Calculated properties

Calculations on Rb2Cu2Mn2Te3S [C2] with DFT-r2SCAN (remark: not the ground state; doubtful) yield an electron effective mass m* of 1.06 m_0.
Calculations on a neutral missing In atom in Hf5In [P4/mmm, No. 123] (24-atom host supercell, In-rich regime) with DFT-r2SCAN yield a ΔEf of 2.36 eV.